orthorhombic Mg2CdSc6Hg3 (Cmmm) by r2SCAN+SOC (remark: doubtful: it includes the strain energy of another functional's geometry) → formation energy from the elements -0.4 eV per atom
trigonal NbPt2Se3Te3 (P3m1) by rVV10 → formation energy from the elements -0.3 eV per atom